When the reaction Mo(CO)6 → Mo(CO)5* + CO at a full inhibitor layer of butyl(dimethylamino)dimethylsilane (bound by SiMe2(nBu)(NMe2) + H* → SiC6H15* + C2H7N; 2.1 per nm²) on a-SiO2 with a surface OH coverage of 4.1 per nm² (simulation cell cross-section 1.45 nm²) is calculated with HSE06-D3(BJ)//r²SCAN+rVV10 (remark: not checked against measurements; one patch of a glass that a learned potential made; the slab has a lower form), the apparent activation energy relative to the separated reactants is 1.18 eV, the activation energy E_a referenced to the adsorbed state is 1.69 eV, the shift of the transition-state energy by the inhibitor, inhibited less uninhibited surface, each at its best site is 0.93 eV, the final-state energy with products adsorbed, relative to reactants at infinite separation is 0.87 eV and the overall energy change of reaction from isolated reactants to isolated products is 0.90 eV.